Calculated properties

amorphous Ga-Zn oxide (Ga:Zn = 1:1), O vacancy holding one H (charge 0; as H on metal; the missing O was bonded to 2 Ga and 1 Zn; nearest metals Ga at 1.8 Å, Ga at 1.8 Å, Ga at 3.5 Å, Zn at 3.6 Å and Zn at 3.6 Å); r2SCAN meta-GGA (remark: not checked against measurements; a learned potential made the glass; this form is never the stable one in HSE06); standard deviation of the whole ESR pattern from In, Ga and H hyperfine splittings: 170.2 mT; standard deviation of the whole ESR pattern from In, Ga and H hyperfine splittings (without the nucleus that adds most): 7.6 mT; participation ratio of the spin (as a share of a cell of about 160 atoms): 0.024
ZnTe (F-43m), Cd on Zn's site, with the pure elements as reservoirs; rev-vdW-DF2 with HSE06 band edges (remark: not checked against measurements); formation energy with Fermi level in mid gap: 0.26 eV; most stable charge with Fermi level in mid gap: 0.00 e
gaseous RhCp(CO)(py), name: carbonyl(cyclopentadienyl)(pyridine)rhodium; G0W0@ωB97X-D3(BJ)//ωB97X-D3(BJ) (remark: not checked against measurements); binding energy of occupied level 25 (counted from the highest, with levels of like energy grouped): 22.0 eV; binding energy of occupied level 26 (counted from the highest, with levels of like energy grouped): 24.8 eV; binding energy of occupied level 27 (counted from the highest, with levels of like energy grouped): 25.8 eV; binding energy of occupied level 28 (counted from the highest, with levels of like energy grouped): 26.4 eV; binding energy of occupied level 29 (counted from the highest, with levels of like energy grouped): 29.7 eV; binding energy of occupied level 30 (counted from the highest, with levels of like energy grouped): 32.9 eV
free-standing ZrO2 slab (parent phase: polar orthorhombic Pca21, orientation: (111), cation layers: 6), c-axis polarization, 1×2 cell (92 Å²) containing 1 O vacancy and 2 Al in place of Zr, the dopants in the outermost cation plane on the P+ side, with 2 OH⁻ adsorbed on P+ and 2 H⁺ on P−; PBEsol on r2SCAN+rVV10 geometries (remark: not checked against measurements; includes a lasting rearrangement of the host); solution energy (taking up corundum and giving off monoclinic ZrO2): 0.306 eV per Al